DFT results

Task: estimate the DFT (r2SCAN) result for V2Nb3N5 (P-6m2).
Answer: density of states N(E) averaged over approximately EF ± 0.2 eV 0.125 states/eV per atom